DFT results

| crystal | case | functional | nearest-neighbor distance from adsorbate Co to surface Co [Å] | minimum adsorbate–surface Co–Si distance [Å] | minimum adsorbate–surface Cl–Co distance [Å] | adsorbate Co–Cl bond length [Å] |
|---|---|---|---|---|---|---|
| CoCl adsorbed on a silicon-terminated CoSi2(111) slab precovered with 5.4 cobalt atoms per nm² | supercell area of 1.12 nm² | rev-vdW-DF2 | 2.41 | 2.51 | 2.33 | 2.20 |